Simulation summary

DFT-PBEsol run on Y₂GaTe [R-3m, rhombohedral] finished: atomic volume = 26.4 A^3/atom
rVV10 run on HfSnPtSe₆ [Cm, monoclinic] finished: atomic volume = 25.0 A^3/atom
MACE-MPA-0 (machine-learned potential) run on Sr2UCoO6 [Fm-3m] finished: atomic volume = 14.4 A^3/atom
PET-MAD-S 1.6 (machine-learned potential) run on Au2SnTiTe4 [Fmm2] finished: atomic volume = 32.8 A^3/atom
N12 run on Sr₂AlGeBi [P2₁/m, monoclinic] finished: atomic volume = 31.2 A^3/atom
DFT-PBEsol run on SnSiGe₂C [Cm, monoclinic] finished: atomic volume = 19.2 A^3/atom
BEEF-vdW run on Sc₆IrSe₂ [P-62m, hexagonal] finished: atomic volume = 20.4 A^3/atom
BEEF-vdW run on Ca₆Sn₂NF [Fm-3m, cubic] finished: atomic volume = 24.3 A^3/atom
DFT-r2SCAN run on Sc2IrCuAl4 [Pm] finished: atomic volume = 16.7 A^3/atom
DFT-r2SCAN run on ordered In₀.₂Ga₀.₂Al₀.₆As₀.₆Sb₀.₄ [C222, orthorhombic] finished: atomic volume = 26.5 A^3/atom
DFT-PBEsol run on LiGaSTe [Cc, monoclinic] finished: atomic volume = 24.1 A^3/atom
DFT-PBEsol run on BaMnP2O7 [P-1] finished: atomic volume = 13.3 A^3/atom
r²SCAN+rVV10 run on MgLaPt₄Al₂ [R-3m, rhombohedral] finished: atomic volume = 17.7 A^3/atom
DFT-HSE06 run on In5GaP6 [Pm] finished: atomic volume = 24.7 A^3/atom
PET-OMat-S (machine-learned potential) run on Fe3RuZn12 [Amm2] (remark: not the ground state) finished: atomic volume = 13.6 A^3/atom
DFT-PBEsol run on TaTi2Cr3P3 [Amm2] finished: atomic volume = 12.6 A^3/atom